[PBEsol] rhombohedral ordered Ba0.5Sr0.5Te(11-20) surface [R3m], 7.0 Å slab: ionization energy = 4.04 eV
[r2SCAN] orthorhombic CaInBr3(010) surface [Cmcm], 13.8 Å slab: ionization energy = 6.04 eV
[r2SCAN+D3(BJ)-ATM] tetragonal potassium uranate(001) surface [I4/mmm], 13.2 Å slab: ionization energy = 4.17 eV
[HSE06] rhombohedral InSnI3(0001) surface [R-3], 7.8 Å slab: ionization energy = 5.28 eV